Simulation summary

Q: What does DFT-PBEsol give for NaCrTe2 (space group R-3m) (remark: without LO-TO splitting)?
A: The maximum zone-center phonon frequency (no LO-TO splitting) is 239 cm^-1.

Q: What does PET-OMat-S (machine-learned potential) give for Ag₄Co₂NbTa (space group P4̄m2, #115) (remark: without LO-TO splitting)?
A: The maximum zone-center phonon frequency (no LO-TO splitting) is 206 cm^-1.

Q: What does DFT-PBEsol give for Ag₂CTa₂ (space group R3̄m, #166) (remark: without LO-TO splitting)?
A: The maximum zone-center phonon frequency (no LO-TO splitting) is 698 cm^-1.

Q: What does DFT-PBEsol give for ReTa₂ (space group I4/mmm, #139) (remark: without LO-TO splitting)?
A: The maximum zone-center phonon frequency (no LO-TO splitting) is 208 cm^-1.

Task: estimate the SevenNet-0 (machine-learned potential) result for GeIrLa₂ (space group P2₁/m, #11) (remark: doubtful: it relaxed to a cell whose proportions differ from the given one's by over 8%; without LO-TO splitting).
Answer: maximum zone-center phonon frequency (no LO-TO splitting) 166 cm^-1

Task: estimate the BEEF-vdW result for O₃PdSr (space group P6₃/mmc, #194) (remark: without LO-TO splitting).
Answer: maximum zone-center phonon frequency (no LO-TO splitting) 581 cm^-1

Q: What does MACE-MPA-0 (machine-learned potential) give for AgCuNiSn₂ (space group P3m1, #156) (remark: without LO-TO splitting)?
A: The maximum zone-center phonon frequency (no LO-TO splitting) is 185 cm^-1.

Task: estimate the SevenNet-0 (machine-learned potential) result for Co₅Cu₂ (space group C2/m, #12) (remark: without LO-TO splitting).
Answer: maximum zone-center phonon frequency (no LO-TO splitting) 241 cm^-1